According to DFT (PBEsol), triclinic Sn₂Ba₂NaK₃O₈ in P1 has an energy of mixing from K2BaSnO4 and Na2BaSnO4 in the C2/m structure of 7.878 meV/atom.